Calculated properties

H interstitial in amorphous In-Ga-Zn-O (In:Ga:Zn = 2:1:1); HSE06 (relaxed in HSE06) (remark: a learned potential made the glass; not checked against measurements; the RPA puts such levels lower in energy; some of its traps are shallow in r2SCAN, and may ionise in a larger cell); sample-to-sample standard deviation of the ε(+1/-1) charge transition level, each charge state at its most stable site: 0.19 eV
Sn at the fcc Au Σ5 (310)[001] symmetric tilt GB, one solute atom per 0.54 nm²; RPBE (remark: only its sign in r2SCAN was checked against measurements); Δ(2γ_int) per solute atom in the Rice-Wang model, solute at its most stable site on either fracture surface (negative = embrittling): -0.26 eV
gas-phase reaction Al(NHtBu)3 → Al(NH2)(NHtBu)2 + Me2C=CH2; PBE0-D3(BJ); modulus of the imaginary harmonic frequency of the transition structure: 1099 cm^-1; TS C-H bond distance (cleaving bond): 1.693 Å; TS N-C bond distance (cleaving bond): 1.575 Å; TS N-H bond distance (bond being made): 1.143 Å
first intermediate in the aqueous cleavage of the Si-O bond of SiF3-OSO2OH (a cluster model of SiO2 in sulfuric acid) by F⁻, 3 further explicit waters, etchant at 1 mol/L, associative path; at this point: adduct; B3LYP-D4/C-PCM; distance between the central Si and the leaving O: 1.686 Å
O2 interstitial in amorphous In-Zn oxide with a cation ratio of In:Zn = 1:2, mean over sites beside voids; HISS (remark: a learned potential made the glass; not checked against measurements, and a related check on crystals missed); effective Hubbard correlation energy U of the defect: 0.47 eV
amorphous 1:3:6 indium-gallium-zinc oxide, O atom (bonded to 1 Ga and 2 Zn; 2.94 Å from the defect) at an O vacancy (charge +2; the missing O was bonded to 2 Ga and 2 Zn; nearest metals Zn at 2.4 Å, Ga at 2.4 Å, Zn at 2.5 Å, Ga at 3.0 Å and Zn at 3.1 Å); LAK on r²SCAN geometries (remark: such values missed their lab check; a learned potential made the glass); ¹⁷O quadrupolar coupling constant C_Q: 5.38 MHz
deprotonation of [TaCl2(OH)3(H2O)] to [TaCl2(OH)4]⁻ and H⁺ in aqueous solution; ωB97M-V/SMD//B3LYP-D4 with no outer waters and a literature proton hydration energy (remark: this method missed its lab check; the method's mean absolute error on like measurements is 4.1 log units); pKa value at 25 °C: -1.2; ΔG° of reaction at 25 °C: -6.9 kJ/mol
interstitial vanadium inside the layer in free-standing monolayer 2H-MoSe2; r²SCAN+rVV10 (remark: such values missed their lab check); donor level (0/+1) above Ev: 0.86 eV; donor level (0/+1) below Ec: 0.71 eV; charge-state transition energy E(+1/0) on the absolute vacuum scale: -4.72 eV; acceptor level (−1/0) above Ev: 1.67 eV; acceptor level (−1/0) below Ec: -0.10 eV; charge-state transition energy E(0/-1) on the absolute vacuum scale: -3.91 eV
CH3CHCH(ads) → CH3CCH(ads) + H(ads) on the Mo(110) surface; RPBE//rev-vdW-DF2 (remark: not checked against measurements); ΔE of reaction with adsorbates at infinite separation: -1.14 eV
reaction MoI4* + SiI3* → MoI3* + SiI4* on the Si-terminated Mo3Si(110) surface; r²SCAN+rVV10//rev-vdW-DF2 (remark: this method puts whole depositions too far uphill); ΔE of reaction with adsorbates at infinite separation: -0.32 eV
adsorbed CCC on Al/Co-terminated CoAl(110); r²SCAN+rVV10//rev-vdW-DF2 (remark: the same calculation in rev-vdW-DF2 missed its lab check; the energy of spin polarization is rev-vdW-DF2's; the program warned about an electronic state; the slab's lower magnetic state isn't used); formation energy relative to CH4(g) and H2(g): 5.37 eV
isolated neutral Cr–Fe diatomic system, lowest electronic state found, relative to the separate atoms; scalar-relativistic PBE0 (remark: not checked against measurements); pair potential V(r) at r = 0.5 Å: 1072.8 eV; pair potential V(r) at r = 0.6 Å: 536.1 eV; pair potential V(r) at r = 0.7 Å: 284.9 eV; pair potential V(r) at r = 0.8 Å: 160.5 eV; pair potential V(r) at r = 0.9 Å: 92.51 eV; pair potential V(r) at r = 1 Å: 53.17 eV